Computed values

Ga on the Y site in YAG (yttrium aluminum garnet) was studied in HSE06 (remark: this charge state isn't settled), where its minimum Ga–O interatomic distance in charge state +3 equals 1.92 Å and its gallium displacement from the lattice site in the +3 charge state equals 0.69 Å.
Within r²SCAN molecular dynamics, one impact of a neutral 25 eV Kr atom on amorphous SiO2 with 1.4 free OH per nm² (incident along the normal, aimed at a point 0.1 Å from the highest Si atom, on a line that passes 1.28 Å from O at the top and 1.96 Å from H 0.1 Å above the top, slab at 0 K, depths below the host's highest atom, negative above it) (remark: one trajectory, not a mean; a learned potential made the glass) is found to have a distance from the impinging particle to its closest neighbor after 121.3 fs of simulation time of 2.90 Å, a distance from the impinging particle to its closest neighbor after 161.8 fs of simulation time of 2.74 Å, a distance from the impinging particle to its closest neighbor after 203.2 fs of simulation time of 2.23 Å, a distance from the impinging particle to its closest neighbor after 284 fs of simulation time of 3.14 Å and a distance from the impinging particle to its closest neighbor after 324.5 fs of simulation time of 2.80 Å.
Within r2SCAN, an O atom (neighbours In at 2.03 Å (which has 5 O), In at 2.12 Å (5 O), In at 2.20 Å (6 O); 2.98 Å from the defect) at interstitial H (charge -1; as H on metal; nearest metals In at 1.8 Å, Zn at 2.6 Å, In at 3.1 Å, Zn at 3.1 Å and Zn at 3.1 Å) in amorphous In-Zn-O with In:Zn = 1:1 (remark: not checked against measurements; a learned potential made the glass; usually not the lowest form at this charge; without the cell's charged background, about 0.2 eV higher per unit of positive charge; with the core hole its sign may differ) is found to have an initial-state O 1s binding energy relative to the average for oxygen in the defect-free film of -0.64 eV and an O 1s BE shift (initial state only, same atom, defective minus pristine) of -0.62 eV.
Within r2SCAN, diffusion of the interstitial F along the Σ5 (310)[001] symmetric tilt grain boundary in fluorite NiSi2 (remark: not checked against measurements) is found to have a segregation energy of the defect from the NiSi2 lattice interior (negative = trapped at the boundary) of -2.40 eV.
The etch step (*Ge)GeH2F + HF(g) + H2O(g) → *GeH + GeH2F2(g) + H2O(g) (HF breaking the last Ge-Ge back bond, with H2O as the proton's relay) on H-terminated Ge(111) (one H per surface Ge atom) (computational cell spanning 1.25 nm² in the surface plane) was studied in r²SCAN+rVV10, where its r(Ge–H) (newly formed bond, product) equals 1.54 Å.
Within detailed balance with unit sticking on rev-vdW-DF2, AlCpI2 adsorbed on Al/Cu-terminated θ-CuAl2(101) (remark: this method missed its lab check on binding energies) is found to have a log10(kd/s⁻¹) for desorption at 200 °C of -3.0, a log10(kd/s⁻¹) for desorption at 300 °C of 0.5 and a log10(kd/s⁻¹) for desorption at 400 °C of 2.9.
the P63mc phase of InN incorporating 2.0×10²¹ C atoms per cm³ in place of 6.25% of its In atoms (periodic array of neutral dopants, at the undoped r2SCAN lattice, site symmetry m) was studied in r2SCAN (remark: not checked against measurements; the host is distorted throughout the cell), where its mean NN distance dNN of C equals 2.111 Å, its min. NN distance of C equals 1.385 Å, its longest bond length around C equals 4.229 Å, its C offset from the regular lattice position equals 0.64 Å, its mean NN distance dNN of the replaced atom (undoped host) equals 2.163 Å and its ⟨Δa/a⟩ expected on full cell relaxation equals -0.892 %.
Al_Hf–V_O complex at the 180° (010) domain wall in orthorhombic Pca2_1 HfO2 (tetragonal mode preserved across the wall, polar layers in registry, charge state +1, defect pair at (0, 0, 0) and (0.25, -0.25, -0.25) in the nonpolar parent cell, 3-fold coordinated O site, one pair per 53 Å² of wall, wall motion with O remaining inside its cation tetrahedron) was studied in LDA on r²SCAN+rVV10 geometries (remark: not checked against measurements; uncorrected for its images' field, which can attract the wall; may be far too low, as this method favours a form midway through the step), where its activation energy for the domain wall to step through the defect (easier direction) equals 0.028 eV and its energy barrier for the domain wall to step through the defect in the harder direction equals 0.134 eV.
Mo3Si (space group Pm-3n) (Cr3Si-type structure, in tension along [110], other stresses relaxed) was studied in r2SCAN (remark: past the first instability in r2SCAN), where its ε_trans (⊥ load, ⊥ [001]) at ε_axial = +20% equals -6.3 %, its ε_trans (⊥ load, ⊥ [001]) at ε_axial = +22.5% equals -6.9 %, its ε_trans (⊥ load, ⊥ [001]) at ε_axial = +25% equals -7.6 %, its ε_trans (⊥ load, ⊥ [001]) at ε_axial = +27.5% equals -8.1 %, its ε_trans (⊥ load, ⊥ [001]) at ε_axial = +30% equals -8.7 % and its ε_trans (⊥ load, ⊥ [001]) at ε_axial = +32.5% equals -9.4 %.
the reaction Ru(PhEt)(chd)* → Ru(chd)* + PhEt* on Ru(10-15) precovered with 1.2 PhEt per nm² (1.69 nm² cell, PhEt: ethylbenzene, chd: 1,3-cyclohexadiene) was studied in rev-vdW-DF2 (remark: this method missed its lab check on clean surfaces' barriers; an adsorbate's ring lies on the surface, and has nearly left its metal; the saddle has no imaginary mode on a rigid slab), where its reaction barrier measured from the adsorbed reactant equals 0.55 eV.
Within r²SCAN+rVV10//rev-vdW-DF2, CH3C(O)CHC(CH2)O* → CH2C(O)CHC(CH2)O* + H* on Ir(100) (remark: not checked against measurements) is found to have a ΔrE for separately adsorbed species of -0.62 eV.
Within HSE06 on r²SCAN+rVV10 geometries, 1L H-MoTe2 on polar 1L CuGaP2Se6 (√3×√3 on 1×1 cells, rotated by 30°, the polar layer strained to fit, the polar layer's dipole towards H-MoTe2, which lies on its side with the Cu) (remark: not checked against measurements; the polarity is only the starting one, as the polar layer doesn't keep both) is found to have a theoretical bandgap of 1.3 eV.
The ligand transfer F* + AlCl(CH3)2 → Cl* + AlF(CH3)2, which hands Cl to a top Zr atom (originally bonded to 6 F) on β-ZrF4(-111) (1.80 nm² cell) was studied in ωB97M-V//r²SCAN+rVV10 (remark: r2SCAN+rVV10 missed its lab check on barriers; a barrierless path may exist; a higher saddle may lie on the way; a lower path may exist), where its activation energy from the adsorbed state equals 0.74 eV, its relative energy of the transition state, with the separated reactants as zero equals -0.59 eV, its barrier for the reverse step, starting from the adsorbed products equals 0.80 eV and its largest cumulative energy rise from any state to a later one on the reaction and desorption pathway equals 1.48 eV.
Within RPBE on rescaled rev-vdW-DF2 geometries, Ir in place of one Si atom 3.0 Å below the Co/Si-terminated CoSi(100) surface (remark: the same calculation in rev-vdW-DF2 missed its lab check on pure metals; the clean slab may be magnetic) is found to have an E_sub (Ir replacing Si, solid Ir and Si as references) of 2.32 eV.
A Cl atom (bonded to Si) of intact adsorbed SiCl4 on surface-hydroxylated m-ZrO2(-111) (4.5 OH_br/nm²) (areal coverage of 0.75 per square nanometer) was studied in r²SCAN+rVV10 (remark: partly dissociated, with a bond stretched by over 18%; a bond of the surface opens), where its r(Cl-Si) equals 2.15 Å and its perpendicular height above the outermost heavy atom of the adsorbate-free substrate equals 3.2 Å.
Within HSE06 ΔSCF on r²SCAN geometries, an O atom (neighbours Zn at 1.93 Å (which has 4 O), Zn at 1.96 Å (4 O), In at 2.17 Å (6 O), In at 2.35 Å (6 O)) in amorphous In-Zn oxide (In:Zn = 1:2) (defect-free, quenched sample 3) (remark: not checked against measurements; a learned potential made the glass) is found to have an O 1s BE shift vs. mean O BE of the defect-free film of -0.17 eV.
Within r²SCAN-D4//ωB97X-D3(BJ), the gas-phase dissociative ionization e⁻ + NbCl5(OMe2) → NbCl5⁺ + Me2O + 2 e⁻ (remark: not checked against measurements) is found to have a thermochemical threshold Eth(0 K) of 10.72 eV.
Within HSE06-D3(BJ)//r²SCAN+rVV10, the reaction Sn* + 4 F* + 2 H(Me2amd)(g) → Sn vacancy + SnF2(Me2amd)2(g) + 2 HF(g) (Me2amd = N,N'-dimethylacetamidinate) at a top Sn atom (originally bonded to 5 O and 1 F) on fluorinated rutile SnO2 (110) facet with 9.3 × 10¹⁴ F atoms/cm² (simulation cell with a 1.29 nm² cross-section parallel to the surface) (remark: r2SCAN+rVV10 missed its lab check on which materials etch; sensitive to the slab's thickness) is found to have an energy of the overall reaction per atom removed of 4.91 eV.
Within r²SCAN-D4/SMD//B3LYP-D4 with no outer waters and a literature proton hydration energy, the aqueous acid–base equilibrium [Ca(C6H6O7)(H2O)5] ⇌ H⁺ + [Ca(C6H5O7)(H2O)5]⁻ (ligand, in any protonation state: citrate) (remark: the same calculation in ωB97M-V/SMD missed its lab check; the method's mean absolute error on like measurements is 4.0 log units) is found to have a −log₁₀ Ka (T = 25 °C) of 7.2.
P on Si's site next to interstitial O in beta-Si3N4 (space group P63/m) (charge 0, Cs symmetry, atom: the defect's O, with 1 P, 9 N and 2 Si as neighbours) was studied in r2SCAN, where its single-atom spring constant k_max along the stiffest direction with all other atoms clamped equals 57.4 eV/Å², its on-site IFC (intermediate axis, other atoms fixed) equals 10.3 eV/Å² and its lowest eigenvalue of the single-atom Hessian (all other atoms frozen) equals 5.15 eV/Å².
Within transition-state theory with Eckart tunneling on ωB97M-V//ωB97X-D3(BJ), the gas-phase protolysis NiCp2 + PH3 → Ni(PH2)Cp + CpH (remark: this method missed its lab check on rates) is found to have a log₁₀[k∞(100 °C)/(cm³ molec⁻¹ s⁻¹)] of -31.8, a log₁₀[k∞(200 °C)/(cm³ molec⁻¹ s⁻¹)] of -27.8, a log₁₀[k∞(300 °C)/(cm³ molec⁻¹ s⁻¹)] of -25.1 and a log₁₀[k∞(400 °C)/(cm³ molec⁻¹ s⁻¹)] of -23.2.
Within r2SCAN, Ca on the Al site complexed with an interstitial H atom in alpha-aluminium oxide (charge state 0) (remark: such values missed their lab check) is found to have an O 1s initial-state CLS (binding-energy scale, perfect-crystal reference) of one atom at a distance of 0.9 Å from the defect centre of 1.75 eV, an O 1s initial-state CLS (binding-energy scale, perfect-crystal reference) of one atom at a distance of 2.0 Å from the defect centre of -0.46 eV, an O 1s initial-state CLS (binding-energy scale, perfect-crystal reference) of one atom at a distance of 2.3 Å from the defect centre of -0.70 eV, an O 1s initial-state CLS (binding-energy scale, perfect-crystal reference) of one atom at a distance of 2.4 Å from the defect centre of -0.41 eV, an O 1s initial-state CLS (binding-energy scale, perfect-crystal reference) of one atom at a distance of 2.6 Å from the defect centre of 0.09 eV and an O 1s initial-state CLS (binding-energy scale, perfect-crystal reference) of one atom at a distance of 2.7 Å from the defect centre of 0.26 eV.
Within r2SCAN, Zn2SnO4 (P4122) with Sb on 12.5% of the Sn sites (1.5×10²¹ cm⁻³) (periodic array of neutral dopants, at the undoped r2SCAN lattice, no spin-orbit coupling) (remark: the same calculation in HSE06 missed its lab check; the Fermi level is uncertain) is found to have an EF − E_VBM of 3.265 eV and a blue shift of the absorption edge of 1.254 eV.
Within DD-r²SCAN, Fe on the Y site in cubic yttrium(III) oxide (Y site with O coordination number 6 and average bond distance 2.28 Å, supercell moment 4 μB for charge -1, 3 μB for charge -2, metastable atomic arrangement for charge -1) is found to have a mass-weighted displacement ΔQ between charge states -1 and -2 of 3.74 amu^½ Å and a maximum atomic displacement between charge states -1 and -2 of 0.40 Å.
Within B2GP-PLYP-D3(BJ)//ωB97X-D3(BJ), the gas-phase ion-pair formation e⁻ + PhNMe2 → Ph⁻ + NMe2⁺ (rearranged) + e⁻ (parent molecule: N,N-dimethylaniline) (remark: not checked against measurements) is found to have a thermochemical threshold Eth(0 K) of 8.66 eV.
Within rev-vdW-DF2, the reaction Ni(CH2CHCH2)(Cp)* → Ni(CH2CHCH)(Cp)* + H* on Ni/Si-terminated NiSi(111) precovered with 1.7 CH2CHCH2 per nm² (1.16 nm² of surface per periodic cell) is found to have a breaking C-H bond distance at the TS of 1.52 Å, a ν‡ (magnitude of the imaginary frequency, fixed slab) of 1277 1/cm, a net Bader charge of the adsorbate at the transition state of -1.13 e and a ZPVE correction to the forward barrier height of -0.19 eV.
Within r²SCAN with HSE06 band edges, Pd on the Al site in InAl3P4 (space group P-43m) (chemically ordered alloy, growth conditions giving the lowest formation energy, Δμ(Pd) = -0.79 eV, Δμ(Al) = -1.14 eV with respect to elemental Pd and Al) (remark: an unsure finite-size correction; not checked against measurements) is found to have an E_f(q = -3, EF = E_VBM) of 7.99 eV.
the gas-phase ion-pair formation e⁻ + SeMe(NiPr2) → Se(NiPr2)⁺ + CH3⁻ + e⁻ was studied in r²SCAN-D4//ωB97X-D3(BJ) (remark: not checked against measurements), where its thermochemical threshold Eth(0 K) equals 9.29 eV.
Within PBEsol ΔSCF on r²SCAN+rVV10 geometries, a Hf atom (in C4H12HfN2; bonded to 2 N, and to 3 O of the surface) of the adsorbed product of the step Hf(NMe2)3* → Hf(NMe2)2* + NMe2* (earlier: Hf(NMe2)4 dissociates at its bond to NMe2) on bare, unpassivated (-111) surface of the monoclinic polymorph of HfO2 (areal coverage of 0.76 per square nanometer) (remark: not checked against measurements; the product may have lower forms; less sure for a transition metal in a compound) is found to have a Hf 4f7/2 core-level shift referenced to Hf bound to 4 N in gaseous TDMAH of 0.62 eV.
Within HSE06, Mg on Ga's site next to O on P's site in zinc-blende GaP (space group F-43m) (in its lowest form at each charge) (remark: not checked against measurements) is found to have a thermodynamic transition level ε(-1/-2) relative to the valence band maximum at a hydrostatic volumetric strain of -1.5% of 1.834 eV, a thermodynamic transition level ε(-1/-2) relative to the valence band maximum at a hydrostatic volumetric strain of +1.5% of 1.851 eV, a defect level (-1/-2) above Ev with -2% biaxial strain in the (001) plane, in the energetically preferred orientation of 1.679 eV, a defect level (-1/-2) above Ev with +2% biaxial strain in the (001) plane, in the energetically preferred orientation of 1.683 eV, an ε(-1/-2) − E_VBM for the lowest-energy orientation under [110] uniaxial stress at -1% strain of 1.770 eV and an ε(-1/-2) − E_VBM for the lowest-energy orientation under [110] uniaxial stress at +1% strain of 1.792 eV.
An interstitial P atom in palladium (space group Fm-3m) (P at its preferred site, with 6 Pd in its coordination shell) was studied in r2SCAN (remark: run without spin, though r2SCAN would give the crystal moments), where its P vibrational energy ħω (lowest of three modes, frozen host lattice) equals 53 meV, its second-lowest of the three local vibrational mode energies of P (host atoms fixed) equals 53 meV and its highest of the three localised-mode energies of phosphorus (frozen host) equals 53 meV.
S(ads) on the Mo (100) facet (sulfur in the energetically favored site, area density 1.3 nm⁻²) was studied in BEEF-vdW on rescaled rev-vdW-DF2 geometries (remark: the same calculation in rev-vdW-DF2 missed its lab check on pure metals), where its binding energy of S on the surface with respect to gaseous H2S − H2 (negative when exothermic) equals -3.22 eV.